Computed values

* cubic Li2Se (111)/rhombohedral Al2O3 (0001) interface: r2SCAN+rVV10 work of separation 1.40 J/m^2, minimum interfacial distance 1.88 Å, interface dipole potential step ΔV -0.779 eV
* monoclinic Ga2O3 (100) with an orthorhombic Al4CO4 (010) overlayer: r2SCAN+rVV10 with HSE06 band edges hole barrier from Al4CO4 into Ga2O3 -0.0543 eV, electron barrier from Ga2O3 into Al4CO4 0.987 eV
* Al0.8125Ga0.1875P/GaP on GaP(110): HSE06 + SOC electron barrier from Al0.8125Ga0.1875P into GaP 0.495 eV, hole barrier from Al0.8125Ga0.1875P into GaP -0.473 eV, calculated band gap E_g of Al0.8125Ga0.1875P 2.20 eV, calculated band gap E_g of GaP 2.22 eV
* tetragonal InGaP2 (100) [zincblende (110)] covered by cubic LaPd3 (110): r2SCAN+rVV10 with HSE06 band edges (remark: this method failed a lab check: a barrier's change between two metals on one substrate) Schottky barrier Φ_n 1.06 eV, Schottky barrier Φ_p 0.724 eV
* V6Cr5Co (Immm): r2SCAN+rVV10 average volume per atom 12.3 Å³/atom
* Y2Ni3Si5 (Ibam), (021)-oriented surface, nonmagnetic calculation: DFT-r2SCAN E_surf 1.54 J/m^2
* CsCl-type ThTe (100)/rhombohedral KNdS2 (10-14) interface: r2SCAN+rVV10 minimum interfacial distance 2.86 Å, interface dipole potential step ΔV 1.42 eV
* Ti2AlC contact on InAlP2 (001): r2SCAN with HSE06 band edges (remark: this method failed a lab check: a barrier's change between two contacts on one III–V crystal; this method failed a lab check: a barrier's change between two nitrides or other such compounds on Si or Ge) Schottky barrier Φ_n 0.928 eV, Schottky barrier Φ_p 1.30 eV
* Ni(001) on Y2SiO5(−111) (X2 oxyorthosilicate structure): r2SCAN+rVV10 (remark: this method failed a lab check: a work of adhesion's change between two substrates) work of separation 1.43 J/m^2, W_adh (upper limit 2 × metal surface energy) 1.43 J/m^2, Young contact angle θ_Y 121 °
* cubic Ag2O (100)/hexagonal ZnO (10-10) interface: r2SCAN+rVV10 work of separation 1.45 J/m^2, minimum interfacial distance 1.93 Å, interface dipole potential step ΔV -0.384 eV
* orthorhombic PbZrO3 (001)/chalcopyrite CuAlTe2 (001) interface: r2SCAN+rVV10 minimum interfacial distance 2.76 Å, interface dipole potential step ΔV -0.335 eV
* tetragonal AlInP2 (100) [zincblende (110)] with a chalcopyrite MgGeAs2 (110) overlayer: r2SCAN+rVV10 with HSE06 band edges hole barrier from MgGeAs2 into AlInP2 0.359 eV, electron barrier from AlInP2 into MgGeAs2 -0.315 eV
* Pm-3m LaB6(111) on F-43m AlAs(110): r2SCAN+rVV10 (remark: this method failed a lab check: work of separation) work of separation 0.855 J/m^2
* rhombohedral AlF3 (01-12)/tetragonal TeO2 (100) interface: r2SCAN+rVV10 work of separation 0.396 J/m^2, minimum interfacial distance 1.86 Å, interface dipole potential step ΔV 1.67 eV
* cubic InP (100) with a tetragonal PrOBr (001) overlayer: r2SCAN+rVV10 with HSE06 band edges (remark: 4f levels left out) hole barrier from PrOBr into InP -2.49 eV, electron barrier from InP into PrOBr 1.51 eV
* F-43m SiC(110) on R-3 Ba2BiSbO6(11-20), fit 2: r2SCAN+rVV10 with HSE06 band edges hole barrier from SiC into Ba2BiSbO6 0.0605 eV, electron barrier from Ba2BiSbO6 into SiC -0.417 eV
* 1L-MoS2/1L-PtS2: r2SCAN+rVV10 with HSE06 band edges (remark: this method failed a lab check: barrier for holes) hole barrier from PtS2 into MoS2 -0.645 eV
* cubic Y2Ti2O7 (110) covered by tetragonal Nb5Te4 (100): r2SCAN+rVV10 with HSE06 band edges (remark: this method failed a lab check: a barrier's change between two metals on one substrate) Schottky barrier Φ_n 0.536 eV, Schottky barrier Φ_p 3.97 eV
* hexagonal AlN (10-10) covered by cubic TiC (100): r2SCAN+rVV10 with HSE06 band edges (remark: this method failed a lab check: a barrier's change between two metals on one substrate) Schottky barrier Φ_n 2.70 eV, Schottky barrier Φ_p 2.94 eV
* orthorhombic BaSiN2 (010)/cubic RbHgF3 (110) interface: r2SCAN+rVV10 work of separation 1.04 J/m^2, minimum interfacial distance 2.57 Å, interface dipole potential step ΔV -3.21 eV
* orthorhombic LaYO3 (100) covered by rhombohedral PdCoO2 (01-12), coincidence cell 2: r2SCAN+rVV10 with HSE06 band edges (remark: this method failed a lab check: a barrier's change between two metals on one substrate) Schottky barrier Φ_n 4.34 eV, Schottky barrier Φ_p 2.01 eV
* SrGeSe2 (Pmc2_1): derived from HSE06 and from an estimate of the branch point (r2SCAN+rVV10) shifted branch-point energy relative to the conduction band minimum -0.334 eV
* P63/mmc K3Sb(0001) on P63/mmc MoTe2(0001): r2SCAN+rVV10 work of separation 0.335 J/m^2, minimum interfacial distance 3.56 Å, interface dipole potential step ΔV -1.73 eV
* monoclinic InTaO4 (110) covered by cubic TiN (100): r2SCAN+rVV10 with HSE06 band edges (remark: this method failed a lab check: a barrier's change between two metals on one substrate) Schottky barrier Φ_n 1.48 eV, Schottky barrier Φ_p 3.88 eV
* fcc Pd (111)/InSe (0001) (P-6m2) interface: r2SCAN+rVV10 minimum interfacial distance 2.44 Å, interface dipole potential step ΔV 0.644 eV
* cubic ZnS (110) with a trigonal Cs2PtC2 (10-10) overlayer: r2SCAN+rVV10 with HSE06 band edges hole barrier from Cs2PtC2 into ZnS 3.89 eV, electron barrier from ZnS into Cs2PtC2 2.00 eV
* cubic Cu3Au (100)/β-Mo2N (001) interface: r2SCAN+rVV10 work of separation 3.02 J/m^2, minimum interfacial distance 2.03 Å, Φ(Cu3Au) − Φ(Mo2N) 0.758 eV
* cubic CsCl (110)/orthorhombic GeSe (100) interface: r2SCAN+rVV10 work of separation 0.275 J/m^2, minimum interfacial distance 3.36 Å, interface dipole potential step ΔV -0.611 eV
* rhombohedral Al2O3 (01-12) with a rhombohedral Sr3P2O8 (0001) overlayer, coincidence cell 2: r2SCAN+rVV10 with HSE06 band edges hole barrier from Sr3P2O8 into Al2O3 -0.714 eV, electron barrier from Al2O3 into Sr3P2O8 -1.38 eV
* Pnma SnSe(100) on P42/mnm TiO2(100): r2SCAN+rVV10 with HSE06 band edges hole barrier from SnSe into TiO2 2.87 eV, electron barrier from TiO2 into SnSe 0.475 eV
* Fm-3m Au(111) on R-3c Al6Ge5(10-11): r2SCAN+rVV10 minimum interfacial distance 2.47 Å
* Mg contact on ZnSe (110): r2SCAN with HSE06 band edges (remark: this method failed a lab check: a barrier's change between two contacts on one III–V crystal; this method failed a lab check: a barrier's change between two nitrides or other such compounds on Si or Ge) Schottky barrier Φ_n 0.471 eV, Schottky barrier Φ_p 1.82 eV; vs expt.: Mg on ZnSe: Schottky barrier for electrons 0.7 eV (298 K, vacuum-cleaved surface, photoresponse)